Computed values

PBEsol (partly with r2SCAN force constants) + T-matrix and Boltzmann transport run on 4H-silicon carbide (space group P6_3mc), interstitial Ti, 4H polytype, charge state +2, spin S = 2/2, scattering by free carriers excluded, 1·10²⁰ defects per cm³, orientationally averaged (remark: the same calculation in r2SCAN missed its lab check on dopants that give free carriers; the defect's scattering is probably a little low; leaves out scattering by the defect's spin or reorientation; from a small supercell, whose images affect the defect strongly; the force constants are rough) finished: lattice thermal conductivity κL at 300 K with the defect modeled as a massless force-constant perturbation = 266 W/m·K
PBEsol (partly with r2SCAN force constants) + T-matrix and Boltzmann transport run on wurtzite GaN (space group P63mc), interstitial P, neutral, 1 unpaired electron, averaged over directions (remark: the same calculation in r2SCAN missed its lab check; leaves out scattering by the defect's spin or reorientation; from a small supercell, whose images affect the defect strongly) finished: phonon thermal conductivity at 300 K and a defect density of 1 × 10¹⁷ cm⁻³ = 224 W/m·K, κL at 300 K with 1 × 10¹⁸ defects/cm³ = 218 W/m·K, κph (T = 300 K, n_def = 1 × 10¹⁹ cm⁻³) = 182 W/m·K, 300 K lattice thermal conductivity at a defect density of 1E20 cm-3 = 93.3 W/m·K, kL (300 K, defect conc. 1e21 cm⁻³) = 32.3 W/m·K
PBEsol (partly with r2SCAN force constants) + T-matrix and Boltzmann transport run on rhombohedral ZnInGaO4 (indium gallium zinc oxide) (space group R3m), Rh on the In site, ordered model, q = 0, defect density 1e20 cm⁻³, orientational average (remark: the same calculation in r2SCAN missed its lab check; the real, disordered material conducts heat much less well) finished: κph at 300 K for a 20 nm phonon-boundary scattering length = 5.17 W/m·K, κph at 300 K for a 100 nm phonon-boundary scattering length = 9.13 W/m·K, κph at 300 K for a 1000 nm phonon-boundary scattering length = 15.4 W/m·K
HSE06 (partly with r2SCAN force constants) + T-matrix and Boltzmann transport run on rutile tin dioxide, C on the O site, defect charge -1, spin moment 1 μB, scattering by free carriers excluded, direction-averaged (remark: the same calculation in r2SCAN missed its lab check on dopants that give free carriers; the defect's scattering is probably a little low; leaves out scattering by the defect's spin or reorientation) finished: phonon thermal conductivity at 300 K and a defect density of 1 × 10¹⁷ cm⁻³ = 47.7 W/m·K, κL at 300 K with 1 × 10¹⁸ defects/cm³ = 47.7 W/m·K, κph (T = 300 K, n_def = 1 × 10¹⁹ cm⁻³) = 47.2 W/m·K, 300 K lattice thermal conductivity at a defect density of 1E20 cm-3 = 43.3 W/m·K, kL (300 K, defect conc. 1e21 cm⁻³) = 28.4 W/m·K